Calculated properties

InP (F-43m), Mn on In's site at the P core of the perfect 60° dislocation, Burgers vector 1/2⟨110⟩, line along ⟨110⟩, glide plane (111), core structure: glide set, with a 5/7 ring and a single period, one defect per 16.7 Å of line by r²SCAN -> d_NN(Mn) at the dislocation core, q = +2 2.39 Å, Loewdin partial charge of the manganese atom at the dislocation core, for overall defect charge +2 1.06 e, Hirshfeld μ(Mn), core site, charge state +2 4.01 Bohr magnetons, lowest-energy site to core center distance (q = +2) 1.6 Å, percentage excess in Voronoi volume, in the pristine core, at its preferred site in charge state +2 -2.5 %
GaAs (F-43m), Mn on Ga's site at the perfect screw dislocation, Burgers vector 1/2⟨110⟩, line along ⟨110⟩, core structure: glide set, reconstructed with a double period, one defect per 16.0 Å of line by r²SCAN -> d_NN(Mn) at the dislocation core, q = -1 2.52 Å, Loewdin partial charge of the manganese atom at the dislocation core, for overall defect charge -1 1.08 e, Hirshfeld μ(Mn), core site, charge state -1 4.40 Bohr magnetons, lowest-energy site to core center distance (q = -1) 2.7 Å, percentage excess in Voronoi volume, in the pristine core, at its preferred site in charge state -1 5.6 %